Computed values

Crystal & Symmetry & Functional & Remark & Maximum zone-center phonon frequency (no LO-TO splitting) [1/cm] \\
\hline
monoclinic Au$_{2}$Ni$_{4}$Sn$_{7}$ & C2/m, #12 & MACE-MPA-0 (machine-learned potential) & without LO-TO splitting & 203 \\
tetragonal FeMn$_{4}$Ni$_{5}$ & P4/mmm, #123 & GGA-PBEsol & without LO-TO splitting & 273 \\
CuSn2As3 & Cc & MACE-MPA-0 (machine-learned potential) & without LO-TO splitting & 223 \\
Au5Al & P-62m & EAM (force field) & without LO-TO splitting & 215 \\
SrLa2Ag & P4mm & GGA-PBEsol & without LO-TO splitting & 106 \\
rhombohedral As$_{2}$AuCs$_{5}$ & R-3m, #166 & GGA-PBEsol & without LO-TO splitting & 194 \\
orthorhombic HgTe$_{5}$Zn$_{4}$ & Imm2, #44 & MACE-MPA-0+D3(BJ) (machine-learned potential) & without LO-TO splitting & 187 \\
rhombohedral NiO$_{6}$PtSr$_{2}$ & R-3, #148 & PET-OMAD-S (machine-learned potential) & without LO-TO splitting & 584 \\
TiPd2Au4 & C2/m & GGA-PBEsol & without LO-TO splitting & 225 \\
SrNi2ZnF8 & Cmmm & GGA-PBEsol & without LO-TO splitting & 500 \\
rhombohedral BiISr$_{2}$ & R-3m, #166 & PET-MAD-S 1.6 (machine-learned potential) & without LO-TO splitting & 130 \\
tetragonal Ni$_{4}$Pd$_{4}$Rh & I4/mmm, #139 & GGA-PBEsol & without LO-TO splitting & 247 \\
Mn2HfWO8 & Cmmm & GGA-PBEsol & not the ground state; without LO-TO splitting & 769 \\
tetragonal Cu$_{2}$La$_{3}$ & I4/mmm, #139 & MACE-MPA-0 (machine-learned potential) & without LO-TO splitting & 100 \\
triclinic Ag$_{13}$In$_{2}$ & P-1, #2 & GGA-PBEsol & without LO-TO splitting & 162 \\
trigonal Ge$_{2}$O$_{6}$Zr & P-31m, #162 & rigid-ion Morse (force field) & without LO-TO splitting & 913 \\
trigonal Ba$_{2}$MgSn$_{6}$ & P-3m1, #164 & GGA-PBEsol & without LO-TO splitting & 223 \\
orthorhombic In$_{3}$Se$_{2}$ & Fdd2, #43 & GGA-PBEsol & without LO-TO splitting & 155 \\
tetragonal AgSr$_{8}$ & I4/mmm, #139 & GGA-PBEsol & without LO-TO splitting & 111 \\
Hf3Se2 & I4/mmm & rVV10 & without LO-TO splitting & 185 \\
monoclinic Ca$_{5}$O$_{6}$Sr & C2/m, #12 & MACE-MPA-0 (machine-learned potential) & without LO-TO splitting & 451 \\
monoclinic N$_{6}$Sc$_{5}$Zr & C2/m, #12 & MACE-MPA-0 (machine-learned potential) & without LO-TO splitting & 620 \\
tetragonal Ni$_{3}$TiZn$_{2}$ & P4/mmm, #123 & MACE-MPA-0 (machine-learned potential) & without LO-TO splitting & 226 \\
tetragonal B$_{2}$CoLaRu & I-4m2, #119 & GGA-PBEsol & without LO-TO splitting & 654 \\